[r2SCAN+rVV10] rhombohedral CsHf2(AsO4)3 (No. 167): density = 5.21 g/cm^3, formation energy with respect to competing phases = -38 meV per atom, E_coh = 5.54 eV atom⁻¹
[r²SCAN] InTi7N8 (Fm-3m): density = 5.89 g/cm^3, formation energy with respect to competing phases = 184 meV per atom, E_coh = 6.15 eV atom⁻¹, N(E_F) = 0.47 per eV per atom
[r²SCAN] tetragonal ScTiSn (No. 129): density = 5.41 g/cm^3, formation energy with respect to competing phases = -11 meV per atom, E_coh = 4.56 eV atom⁻¹, N(E_F) = 0.63 per eV per atom
[r2SCAN+rVV10] monoclinic In5As3S3 (No. 8): density = 4.92 g/cm^3, formation energy with respect to competing phases = 38 meV per atom, E_coh = 3.39 eV atom⁻¹
[r²SCAN] monoclinic Mn5Ir2 (No. 12): density = 11.19 g/cm^3, formation energy with respect to competing phases = 23 meV per atom, E_coh = 4.70 eV atom⁻¹, N(E_F) = 0.30 per eV per atom
[r²SCAN] CaCu5-type YCu5 (No. 191): density = 7.74 g/cm^3, formation energy with respect to competing phases = -34 meV per atom, E_coh = 4.13 eV atom⁻¹, N(E_F) = 0.47 per eV per atom
[r²SCAN] Bi7Ru16NbO48 (P-31m): density = 7.32 g/cm^3, formation energy with respect to competing phases = 57 meV per atom, E_coh = 4.83 eV atom⁻¹
[r2SCAN+rVV10] monoclinic K2Ag2SnSe4 (No. 13): density = 4.89 g/cm^3, formation energy with respect to competing phases = -2 meV per atom, E_coh = 3.23 eV atom⁻¹; vs experiment: K2Ag2SnSe4 (monoclinic): density = 4.845 g/cm³ (single crystal, from X-ray cell)